zinc indium gallium oxide (ZnInGaO4) (R3m), N replacing O (N_O), 1 × 10²⁰ cm⁻³ defects of charge -1 on oxygen sites surrounded by 3 Ga and 1 Zn, ordered structural model, phonon scattering by carriers ignored, mean over crystal directions by r2SCAN + T-matrix and Boltzmann transport (remark: this method missed its lab check on dopants that give free carriers; the defect's scattering is probably a little low; the real, disordered material conducts heat much less well) -> LTC at 300 K with the defect modelled solely by changes in interatomic force constants 23.9 W/m·K